The (110) surface of MnPtAs in F-43m (4.2 Å film) was studied in MACE-MPA-0 (machine-learned potential), where its surface formation energy equals 0.95 J/m².
the (11-20) hexagonal C2WZr surface in P-6m2 (9.3 Å slab) was studied in MACE-MPA-0 (machine-learned potential), where its surface formation energy equals 2.87 J/m².